Relaxed structures from a DFT study of interstitial H at the 1/2⟨110⟩ edge dislocation in Ag (Fm-3m)

They can include metastable forms and reference structures, such as a clean host or a free molecule. Learned potentials proposed many of the starting structures, and made any amorphous part.

The defect in the dipole's cell (Ag744H), relaxed in PBEsol with the first 496 atoms held:
745
Lattice="44.7243 0 0 0.0742 28.0606 2.4825 0 0 9.93" pbc="T T T"
Ag 2.851 1.278 0.74
Ag 17.828 1.309 0.727
Ag 5.831 1.37 0.713
Ag 8.823 1.406 0.7
Ag 11.834 1.407 0.698
Ag 14.84 1.382 0.706
Ag 21.371 8.113 0.733
Ag 26.768 0.944 0.816
Ag 23.794 1.052 0.793
Ag 20.813 1.187 0.76
Ag 2.205 8.219 0.763
Ag 18.615 8.267 0.823
Ag 4.942 8.344 0.886
Ag 15.89 8.344 0.969
Ag 7.666 8.354 1.034
Ag 10.408 8.318 1.119
Ag 13.159 8.323 1.093
Ag 7.291 3.689 1.427
Ag 10.323 3.689 1.405
Ag 13.361 3.683 1.412
Ag 16.388 3.652 1.448
Ag 22.384 3.413 1.539
Ag 1.283 3.509 1.516
Ag 19.396 3.549 1.497
Ag 4.277 3.631 1.471
Ag 28.517 10.221 1.529
Ag 31.339 10.193 1.513
Ag 34.165 10.188 1.512
Ag 36.99 10.206 1.524
Ag 39.812 10.262 1.542
Ag 28.304 3.215 1.581
Ag 25.353 3.294 1.567
Ag 25.702 10.288 1.553
Ag 22.903 10.407 1.585
Ag 42.62 10.367 1.566
Ag 0.684 10.513 1.605
Ag 20.121 10.562 1.635
Ag 25.831 17.373 1.585
Ag 3.462 10.659 1.667
Ag 6.243 10.733 1.748
Ag 17.342 10.686 1.708
Ag 23.053 17.515 1.652
Ag 3.353 17.748 1.724
Ag 20.268 17.665 1.696
Ag 6.171 17.817 1.743
Ag 14.646 17.824 1.748
Ag 17.464 17.769 1.726
Ag 9.02 10.729 1.817
Ag 11.79 10.718 1.832
Ag 14.562 10.723 1.789
Ag 8.997 17.844 1.758
Ag 11.822 17.844 1.761
Ag 8.808 5.973 2.09
Ag 11.844 5.965 2.076
Ag 14.892 5.957 2.115
Ag 17.975 5.896 2.209
Ag 5.738 5.956 2.161
Ag 23.972 5.651 2.331
Ag 44.409 5.737 2.311
Ag 21.005 5.773 2.288
Ag 2.676 5.865 2.253
Ag 32.761 12.556 2.338
Ag 29.819 5.511 2.363
Ag 26.904 5.562 2.354
Ag 27.154 12.611 2.386
Ag 29.958 12.569 2.353
Ag 24.356 12.707 2.422
Ag 43.964 12.809 2.443
Ag 7.437 27.154 2.445
Ag 10.408 27.176 2.444
Ag 13.383 27.163 2.445
Ag 21.567 12.853 2.458
Ag 2.026 12.96 2.481
Ag 18.78 12.996 2.5
Ag 4.818 13.067 2.527
Ag 24.57 19.807 2.48
Ag 25.29 26.754 2.535
Ag 22.306 26.885 2.501
Ag 19.326 27.015 2.471
Ag 4.472 27.089 2.455
Ag 16.354 27.112 2.452
Ag 7.614 13.105 2.576
Ag 10.404 13.104 2.605
Ag 13.193 13.098 2.594
Ag 15.985 13.076 2.55
Ag 21.801 19.961 2.551
Ag 4.688 20.14 2.578
Ag 18.983 20.08 2.573
Ag 7.549 20.188 2.581
Ag 10.413 20.203 2.584
Ag 13.275 20.193 2.583
Ag 16.134 20.155 2.579
Ag 4.34 1.331 3.207
Ag 19.32 1.252 3.226
Ag 7.325 1.394 3.187
Ag 10.328 1.41 3.181
Ag 13.339 1.399 3.183
Ag 16.335 1.353 3.197
Ag 31.307 7.837 3.17
Ag 34.17 7.833 3.171
Ag 25.595 7.933 3.179
Ag 28.447 7.867 3.174
Ag 37.033 7.854 3.174
Ag 39.893 7.911 3.177
Ag 22.768 8.042 3.195
Ag 42.737 8.008 3.181
Ag 0.821 8.142 3.21
Ag 28.582 14.949 3.192
Ag 25.787 15.014 3.243
Ag 25.282 0.993 3.289
Ag 22.304 1.118 3.26
Ag 19.987 8.192 3.252
Ag 3.578 8.291 3.299
Ag 22.998 15.146 3.287
Ag 20.211 15.298 3.324
Ag 17.251 8.322 3.375
Ag 6.304 8.363 3.445
Ag 3.395 15.386 3.351
Ag 17.415 15.407 3.36
Ag 6.198 15.457 3.383
Ag 9.004 15.478 3.409
Ag 11.808 15.476 3.415
Ag 14.612 15.46 3.395
Ag 20.63 22.358 3.43
Ag 6.052 22.502 3.391
Ag 8.961 22.537 3.387
Ag 11.866 22.54 3.388
Ag 14.774 22.515 3.392
Ag 17.692 22.455 3.404
Ag 14.527 8.338 3.522
Ag 23.609 22.231 3.481
Ag 9.034 8.334 3.572
Ag 11.785 8.315 3.603
Ag 5.781 3.67 3.93
Ag 8.806 3.692 3.894
Ag 11.843 3.686 3.887
Ag 14.876 3.675 3.91
Ag 23.871 3.349 4.037
Ag 20.892 3.481 4.002
Ag 2.778 3.575 3.977
Ag 17.894 3.609 3.955
Ag 27.108 10.249 4.022
Ag 29.928 10.204 4.002
Ag 32.752 10.188 3.993
Ag 35.578 10.193 3.999
Ag 38.402 10.228 4.015
Ag 24.3 10.341 4.05
Ag 41.218 10.309 4.035
Ag 27.222 17.332 4.026
Ag 26.83 3.249 4.058
Ag 44.016 10.436 4.065
Ag 21.511 10.482 4.09
Ag 2.073 10.59 4.115
Ag 24.442 17.438 4.104
Ag 18.733 10.634 4.151
Ag 4.852 10.708 4.189
Ag 15.952 10.715 4.233
Ag 21.663 17.594 4.159
Ag 18.868 17.723 4.195
Ag 4.76 17.789 4.216
Ag 7.584 17.835 4.234
Ag 10.41 17.846 4.244
Ag 13.234 17.837 4.239
Ag 16.056 17.802 4.22
Ag 22.225 24.591 4.223
Ag 19.252 24.716 4.192
Ag 4.529 24.784 4.176
Ag 7.472 24.844 4.168
Ag 16.298 24.805 4.175
Ag 10.412 24.866 4.168
Ag 13.353 24.854 4.169
Ag 7.633 10.738 4.27
Ag 10.406 10.721 4.314
Ag 13.175 10.72 4.3
Ag 25.218 24.456 4.268
Ag 16.433 5.937 4.64
Ag 7.278 5.972 4.6
Ag 10.327 5.968 4.559
Ag 13.363 5.963 4.571
Ag 19.499 5.839 4.736
Ag 4.199 5.92 4.693
Ag 28.363 5.532 4.842
Ag 31.273 5.498 4.847
Ag 25.441 5.602 4.827
Ag 22.495 5.708 4.795
Ag 42.932 5.678 4.812
Ag 1.173 5.801 4.769
Ag 31.359 12.56 4.825
Ag 28.556 12.584 4.85
Ag 25.754 12.651 4.886
Ag 42.57 12.736 4.909
Ag 22.96 12.776 4.922
Ag 0.633 12.886 4.944
Ag 25.937 19.738 4.901
Ag 5.954 27.127 4.931
Ag 14.869 27.143 4.93
Ag 17.839 27.069 4.942
Ag 8.922 27.17 4.926
Ag 11.896 27.174 4.927
Ag 20.174 12.93 4.96
Ag 3.421 13.022 4.986
Ag 17.383 13.045 5.007
Ag 6.216 13.094 5.035
Ag 23.192 19.886 5.006
Ag 20.397 20.026 5.048
Ag 23.798 26.817 5.001
Ag 20.815 26.952 4.968
Ag 9.01 13.107 5.078
Ag 11.798 13.101 5.087
Ag 14.588 13.092 5.058
Ag 17.561 20.123 5.059
Ag 6.118 20.168 5.062
Ag 8.981 20.199 5.065
Ag 11.844 20.201 5.067
Ag 14.705 20.178 5.064
Ag 20.813 1.187 5.725
Ag 2.851 1.278 5.705
Ag 17.828 1.309 5.692
Ag 5.831 1.37 5.678
Ag 8.823 1.406 5.665
Ag 11.834 1.407 5.663
Ag 14.84 1.382 5.671
Ag 29.877 7.848 5.654
Ag 32.739 7.832 5.652
Ag 35.602 7.84 5.655
Ag 27.019 7.895 5.659
Ag 38.464 7.878 5.658
Ag 24.177 7.982 5.667
Ag 41.318 7.954 5.66
Ag 21.371 8.113 5.698
Ag 44.147 8.07 5.673
Ag 2.206 8.219 5.728
Ag 27.184 14.973 5.7
Ag 24.391 15.073 5.749
Ag 26.768 0.944 5.781
Ag 23.794 1.052 5.758
Ag 18.615 8.267 5.788
Ag 21.605 15.224 5.789
Ag 1.997 15.329 5.818
Ag 4.796 15.429 5.849
Ag 18.814 15.36 5.824
Ag 4.942 8.344 5.851
Ag 15.89 8.344 5.934
Ag 16.013 15.44 5.86
Ag 7.601 15.472 5.88
Ag 10.407 15.479 5.898
Ag 13.21 15.471 5.89
Ag 22.113 22.297 5.934
Ag 19.157 22.411 5.897
Ag 4.594 22.471 5.879
Ag 7.507 22.523 5.871
Ag 10.414 22.542 5.87
Ag 13.32 22.531 5.872
Ag 16.231 22.489 5.879
Ag 7.666 8.354 5.999
Ag 25.123 22.168 6.002
Ag 10.408 8.318 6.084
Ag 13.159 8.323 6.058
Ag 4.277 3.631 6.436
Ag 7.291 3.689 6.392
Ag 10.324 3.689 6.37
Ag 13.361 3.683 6.378
Ag 16.388 3.652 6.413
Ag 28.304 3.215 6.546
Ag 25.353 3.294 6.532
Ag 22.384 3.413 6.504
Ag 1.283 3.509 6.481
Ag 19.396 3.549 6.462
Ag 28.517 10.221 6.494
Ag 31.34 10.193 6.478
Ag 34.165 10.188 6.477
Ag 36.99 10.206 6.489
Ag 25.702 10.289 6.518
Ag 39.812 10.262 6.507
Ag 42.62 10.367 6.531
Ag 25.831 17.373 6.55
Ag 22.903 10.407 6.55
Ag 0.684 10.512 6.57
Ag 20.121 10.562 6.6
Ag 3.462 10.659 6.632
Ag 23.053 17.515 6.617
Ag 8.942 24.859 6.65
Ag 6.243 10.733 6.713
Ag 17.343 10.687 6.673
Ag 3.353 17.748 6.689
Ag 20.268 17.665 6.661
Ag 6.171 17.817 6.708
Ag 8.997 17.844 6.723
Ag 11.822 17.844 6.725
Ag 14.646 17.824 6.713
Ag 17.464 17.769 6.691
Ag 23.719 24.522 6.727
Ag 20.736 24.657 6.689
Ag 6.001 24.819 6.653
Ag 14.825 24.834 6.654
Ag 17.773 24.765 6.664
Ag 11.883 24.864 6.651
Ag 9.02 10.73 6.781
Ag 11.79 10.718 6.797
Ag 14.563 10.723 6.754
Ag 11.843 5.965 7.041
Ag 5.738 5.956 7.126
Ag 8.807 5.973 7.055
Ag 14.893 5.957 7.08
Ag 2.676 5.865 7.218
Ag 17.974 5.896 7.174
Ag 29.819 5.511 7.328
Ag 26.904 5.562 7.319
Ag 23.972 5.651 7.296
Ag 44.409 5.737 7.276
Ag 21.005 5.773 7.252
Ag 29.958 12.569 7.318
Ag 32.761 12.556 7.303
Ag 27.154 12.611 7.351
Ag 24.356 12.707 7.386
Ag 43.964 12.809 7.408
Ag 21.567 12.853 7.423
Ag 2.026 12.96 7.446
Ag 24.57 19.807 7.445
Ag 19.326 27.015 7.436
Ag 4.472 27.089 7.42
Ag 16.354 27.112 7.416
Ag 7.437 27.154 7.41
Ag 10.408 27.176 7.409
Ag 13.383 27.163 7.411
Ag 18.78 12.996 7.465
Ag 4.818 13.067 7.492
Ag 7.614 13.105 7.541
Ag 15.985 13.076 7.515
Ag 21.801 19.961 7.516
Ag 4.688 20.14 7.543
Ag 18.983 20.08 7.538
Ag 7.549 20.188 7.546
Ag 10.413 20.203 7.549
Ag 13.275 20.193 7.548
Ag 16.134 20.155 7.544
Ag 25.29 26.754 7.5
Ag 22.306 26.885 7.466
Ag 10.404 13.104 7.57
Ag 13.192 13.098 7.559
Ag 10.327 1.41 8.146
Ag 13.339 1.398 8.148
Ag 31.307 7.837 8.135
Ag 34.17 7.833 8.136
Ag 25.595 7.933 8.144
Ag 28.447 7.867 8.139
Ag 37.033 7.854 8.139
Ag 39.893 7.911 8.141
Ag 42.737 8.008 8.146
Ag 22.304 1.118 8.225
Ag 4.34 1.331 8.172
Ag 19.32 1.252 8.191
Ag 7.325 1.394 8.152
Ag 16.335 1.353 8.162
Ag 22.768 8.043 8.16
Ag 0.821 8.142 8.175
Ag 19.987 8.192 8.217
Ag 28.582 14.949 8.157
Ag 25.787 15.014 8.208
Ag 25.282 0.993 8.254
Ag 3.578 8.291 8.264
Ag 17.251 8.322 8.34
Ag 22.998 15.146 8.252
Ag 20.211 15.298 8.289
Ag 3.395 15.386 8.316
Ag 17.414 15.407 8.325
Ag 6.198 15.457 8.348
Ag 6.304 8.363 8.41
Ag 9.004 15.478 8.374
Ag 11.808 15.476 8.38
Ag 14.612 15.46 8.36
Ag 23.609 22.231 8.445
Ag 20.63 22.358 8.395
Ag 6.052 22.502 8.356
Ag 8.961 22.537 8.352
Ag 11.866 22.54 8.353
Ag 14.774 22.515 8.357
Ag 17.692 22.455 8.369
Ag 9.034 8.333 8.537
Ag 14.527 8.338 8.487
Ag 11.785 8.315 8.568
Ag 2.778 3.575 8.942
Ag 17.894 3.609 8.92
Ag 5.782 3.67 8.895
Ag 8.805 3.692 8.86
Ag 11.843 3.686 8.852
Ag 14.877 3.675 8.874
Ag 26.83 3.249 9.023
Ag 23.871 3.349 9.002
Ag 20.893 3.481 8.967
Ag 27.108 10.249 8.987
Ag 29.928 10.204 8.967
Ag 32.752 10.188 8.958
Ag 35.578 10.193 8.964
Ag 38.402 10.228 8.98
Ag 24.3 10.341 9.015
Ag 41.218 10.309 9
Ag 44.016 10.436 9.03
Ag 27.222 17.332 8.99
Ag 21.51 10.483 9.055
Ag 2.073 10.59 9.08
Ag 18.732 10.634 9.116
Ag 24.442 17.438 9.068
Ag 21.663 17.594 9.123
Ag 4.529 24.783 9.141
Ag 7.472 24.844 9.133
Ag 16.298 24.805 9.14
Ag 10.413 24.866 9.133
Ag 13.353 24.854 9.134
Ag 4.852 10.708 9.154
Ag 7.633 10.737 9.235
Ag 15.952 10.715 9.198
Ag 18.868 17.723 9.159
Ag 4.761 17.789 9.18
Ag 7.584 17.835 9.198
Ag 10.41 17.847 9.208
Ag 13.234 17.837 9.203
Ag 16.056 17.802 9.184
Ag 25.218 24.456 9.233
Ag 22.225 24.591 9.188
Ag 19.252 24.716 9.157
Ag 10.405 10.721 9.279
Ag 13.175 10.721 9.265
Ag 10.328 5.968 9.524
Ag 13.363 5.963 9.535
Ag 16.434 5.937 9.606
Ag 7.278 5.973 9.566
Ag 1.173 5.801 9.734
Ag 19.5 5.839 9.701
Ag 4.199 5.92 9.658
Ag 28.363 5.532 9.807
Ag 31.273 5.498 9.812
Ag 25.441 5.602 9.792
Ag 22.495 5.708 9.76
Ag 42.932 5.678 9.777
Ag 28.556 12.584 9.816
Ag 31.36 12.56 9.79
Ag 25.754 12.651 9.851
Ag 42.57 12.736 9.874
Ag 22.961 12.776 9.887
Ag 0.633 12.886 9.909
Ag 20.174 12.93 9.925
Ag 25.937 19.739 9.865
Ag 20.815 26.952 9.932
Ag 5.954 27.127 9.895
Ag 14.869 27.143 9.894
Ag 17.839 27.069 9.906
Ag 8.921 27.17 9.89
Ag 11.896 27.174 9.892
Ag 3.421 13.022 9.951
Ag 17.383 13.045 9.972
Ag 6.216 13.094 10
Ag 9.01 13.106 10.043
Ag 14.588 13.092 10.023
Ag 23.192 19.886 9.97
Ag 20.397 20.026 10.012
Ag 17.561 20.123 10.023
Ag 6.118 20.168 10.026
Ag 8.981 20.199 10.029
Ag 11.844 20.201 10.031
Ag 14.705 20.178 10.028
Ag 23.798 26.817 9.965
Ag 11.798 13.101 10.052
Ag 29.877 7.848 10.619
Ag 32.739 7.832 10.617
Ag 35.602 7.84 10.62
Ag 27.019 7.895 10.624
Ag 38.464 7.878 10.623
Ag 24.177 7.982 10.632
Ag 41.318 7.954 10.625
Ag 44.147 8.07 10.638
Ag 27.184 14.973 10.664
Ag 24.391 15.073 10.713
Ag 21.605 15.224 10.753
Ag 1.997 15.329 10.782
Ag 4.796 15.429 10.813
Ag 16.014 15.439 10.824
Ag 18.814 15.36 10.788
Ag 7.601 15.472 10.844
Ag 4.595 22.471 10.843
Ag 7.507 22.523 10.835
Ag 10.414 22.542 10.834
Ag 13.32 22.531 10.836
Ag 16.231 22.489 10.843
Ag 10.406 15.479 10.862
Ag 13.21 15.471 10.854
Ag 22.113 22.297 10.898
Ag 19.158 22.411 10.861
Ag 25.123 22.168 10.966
Ag 6.002 24.819 11.617
Ag 14.825 24.834 11.618
Ag 17.773 24.765 11.628
Ag 8.943 24.859 11.614
Ag 11.883 24.864 11.615
Ag 23.719 24.522 11.691
Ag 20.736 24.657 11.653
Ag 29.738 0.882 0.825
Ag 32.714 0.858 0.824
Ag 35.684 0.876 0.823
Ag 38.653 0.929 0.816
Ag 41.618 1.021 0.797
Ag 44.595 1.15 0.772
Ag 43.03 3.378 1.55
Ag 31.248 3.175 1.584
Ag 34.187 3.173 1.586
Ag 37.128 3.204 1.583
Ag 40.074 3.273 1.574
Ag 39.714 17.336 1.586
Ag 42.489 17.481 1.654
Ag 0.549 17.631 1.697
Ag 32.771 19.716 2.148
Ag 30.025 19.7 2.207
Ag 35.52 19.686 2.202
Ag 41.464 5.627 2.344
Ag 27.299 19.697 2.345
Ag 38.246 19.65 2.349
Ag 32.726 5.494 2.366
Ag 35.632 5.503 2.367
Ag 38.542 5.546 2.361
Ag 35.565 12.555 2.35
Ag 38.372 12.585 2.379
Ag 41.174 12.671 2.411
Ag 40.973 19.778 2.486
Ag 40.269 26.728 2.536
Ag 43.252 26.851 2.507
Ag 1.505 26.982 2.479
Ag 43.744 19.927 2.555
Ag 1.839 20.051 2.574
Ag 31.276 26.631 2.57
Ag 34.29 26.624 2.569
Ag 28.275 26.667 2.561
Ag 37.287 26.658 2.556
H 37.368 23.149 2.735
Ag 1.362 1.217 3.239
Ag 31.374 14.934 3.154
Ag 34.162 14.927 3.153
Ag 36.954 14.927 3.189
Ag 39.75 14.98 3.239
Ag 28.252 0.908 3.305
Ag 31.222 0.87 3.309
Ag 34.201 0.86 3.307
Ag 37.169 0.893 3.302
Ag 40.133 0.967 3.291
Ag 43.108 1.086 3.269
Ag 42.54 15.107 3.282
Ag 0.602 15.26 3.319
Ag 0.199 22.324 3.431
Ag 3.135 22.429 3.404
Ag 41.949 22.2 3.483
Ag 26.655 22.116 3.566
Ag 38.942 22.073 3.571
Ag 35.766 22.048 3.679
Ag 29.732 22.071 3.651
Ag 32.768 22.069 3.678
Ag 32.773 17.316 3.92
Ag 35.543 17.297 3.95
Ag 41.549 3.32 4.045
Ag 44.517 3.443 4.017
Ag 30.001 17.31 3.95
Ag 38.322 17.3 4.029
Ag 29.776 3.192 4.066
Ag 32.719 3.169 4.067
Ag 35.658 3.18 4.068
Ag 38.599 3.23 4.063
Ag 41.101 17.404 4.105
Ag 43.88 17.557 4.16
Ag 1.949 17.695 4.194
Ag 43.336 24.559 4.228
Ag 1.579 24.684 4.197
Ag 28.227 24.369 4.316
Ag 31.254 24.351 4.346
Ag 37.325 24.359 4.343
Ag 40.361 24.435 4.276
Ag 34.271 24.353 4.353
Ag 31.397 19.714 4.646
Ag 34.151 19.713 4.643
Ag 34.179 5.494 4.848
Ag 37.086 5.52 4.847
Ag 40.001 5.581 4.836
Ag 34.163 12.554 4.824
Ag 36.969 12.566 4.846
Ag 28.661 19.688 4.753
Ag 36.887 19.669 4.752
Ag 39.774 12.621 4.878
Ag 39.609 19.705 4.908
Ag 2.99 27.04 4.948
Ag 42.356 19.85 5.013
Ag 35.787 26.633 5.042
Ag 26.781 26.703 5.032
Ag 38.782 26.681 5.025
Ag 41.767 26.791 5.007
Ag 44.743 26.919 4.975
Ag 0.427 19.993 5.05
Ag 3.262 20.1 5.059
Ag 29.77 26.645 5.051
Ag 32.773 26.633 5.057
Ag 32.768 14.931 5.63
Ag 35.557 14.926 5.65
Ag 44.596 1.15 5.737
Ag 29.979 14.938 5.651
Ag 38.352 14.947 5.698
Ag 41.146 15.038 5.744
Ag 29.737 0.883 5.791
Ag 32.713 0.859 5.79
Ag 35.687 0.867 5.789
Ag 38.651 0.92 5.782
Ag 41.619 1.021 5.763
Ag 43.933 15.184 5.784
Ag 43.446 22.263 5.934
Ag 1.671 22.381 5.898
Ag 40.432 22.137 6.005
Ag 28.196 22.085 6.096
Ag 37.349 22.056 6.122
Ag 31.252 22.07 6.152
Ag 34.283 22.065 6.165
Ag 31.387 17.314 6.41
Ag 34.156 17.309 6.408
Ag 31.248 3.175 6.549
Ag 34.189 3.17 6.55
Ag 37.128 3.201 6.547
Ag 40.072 3.27 6.537
Ag 43.03 3.378 6.515
Ag 28.612 17.312 6.467
Ag 36.931 17.294 6.468
Ag 39.713 17.342 6.55
Ag 42.49 17.479 6.618
Ag 0.551 17.63 6.662
Ag 41.845 24.491 6.734
Ag 0.097 24.623 6.694
Ag 3.056 24.739 6.668
Ag 32.768 24.349 6.839
Ag 35.808 24.34 6.808
Ag 26.72 24.403 6.775
Ag 29.738 24.355 6.817
Ag 38.843 24.377 6.768
Ag 32.772 19.717 7.112
Ag 30.026 19.7 7.171
Ag 35.52 19.689 7.168
Ag 32.727 5.492 7.33
Ag 35.632 5.503 7.33
Ag 38.542 5.546 7.325
Ag 41.464 5.625 7.308
Ag 35.566 12.557 7.315
Ag 38.372 12.587 7.344
Ag 27.3 19.697 7.31
Ag 38.249 19.667 7.314
Ag 41.174 12.672 7.376
Ag 1.505 26.982 7.444
Ag 40.977 19.774 7.453
Ag 43.747 19.926 7.519
Ag 1.84 20.051 7.539
Ag 31.271 26.633 7.538
Ag 34.286 26.625 7.533
Ag 37.288 26.649 7.514
Ag 28.275 26.667 7.527
Ag 40.271 26.727 7.499
Ag 43.254 26.851 7.473
Ag 31.374 14.933 8.118
Ag 34.162 14.927 8.117
Ag 43.105 1.083 8.233
Ag 1.361 1.216 8.204
Ag 36.954 14.929 8.153
Ag 39.751 14.984 8.204
Ag 42.54 15.108 8.247
Ag 28.253 0.907 8.27
Ag 31.226 0.865 8.273
Ag 34.201 0.859 8.27
Ag 37.169 0.895 8.267
Ag 40.133 0.967 8.255
Ag 0.602 15.259 8.284
Ag 41.958 22.197 8.437
Ag 0.203 22.324 8.396
Ag 3.136 22.43 8.369
Ag 26.654 22.117 8.531
Ag 38.909 22.09 8.534
Ag 29.728 22.072 8.615
Ag 32.764 22.066 8.639
Ag 35.807 22.056 8.626
Ag 30 17.31 8.915
Ag 32.771 17.312 8.884
Ag 35.541 17.294 8.914
Ag 29.777 3.19 9.031
Ag 32.719 3.169 9.031
Ag 35.657 3.183 9.032
Ag 38.6 3.233 9.026
Ag 41.548 3.321 9.01
Ag 44.516 3.442 8.982
Ag 38.322 17.303 8.992
Ag 41.101 17.405 9.071
Ag 43.88 17.557 9.125
Ag 1.949 17.694 9.159
Ag 40.342 24.427 9.228
Ag 43.335 24.557 9.194
Ag 1.578 24.685 9.162
Ag 31.254 24.35 9.313
Ag 34.297 24.34 9.305
Ag 28.228 24.37 9.281
Ag 37.329 24.352 9.257
Ag 31.396 19.713 9.611
Ag 34.146 19.704 9.606
Ag 28.661 19.689 9.718
Ag 36.881 19.66 9.714
Ag 34.179 5.495 9.813
Ag 37.086 5.521 9.812
Ag 40.001 5.582 9.801
Ag 34.163 12.553 9.788
Ag 36.969 12.565 9.81
Ag 39.774 12.621 9.842
Ag 39.604 19.71 9.874
Ag 44.742 26.918 9.941
Ag 2.99 27.04 9.913
Ag 42.354 19.852 9.976
Ag 0.426 19.992 10.016
Ag 3.262 20.1 10.024
Ag 29.771 26.644 10.017
Ag 32.781 26.625 10.016
Ag 35.795 26.627 10.011
Ag 26.781 26.703 9.997
Ag 38.776 26.677 9.994
Ag 41.761 26.786 9.968
Ag 29.978 14.937 10.616
Ag 32.768 14.93 10.595
Ag 35.556 14.921 10.614
Ag 38.352 14.943 10.661
Ag 41.147 15.036 10.708
Ag 43.933 15.185 10.749
Ag 43.449 22.262 10.898
Ag 1.672 22.381 10.863
Ag 37.373 22.041 11.025
Ag 40.468 22.132 10.95
Ag 28.195 22.086 11.062
Ag 31.25 22.068 11.117
Ag 34.269 22.054 11.115
Ag 28.612 17.312 11.432
Ag 31.386 17.312 11.375
Ag 34.155 17.306 11.374
Ag 36.929 17.285 11.431
Ag 3.055 24.739 11.632
Ag 26.721 24.403 11.74
Ag 38.866 24.386 11.724
Ag 41.84 24.49 11.693
Ag 0.095 24.624 11.659
Ag 32.777 24.345 11.794
Ag 35.79 24.345 11.767
Ag 29.741 24.355 11.782
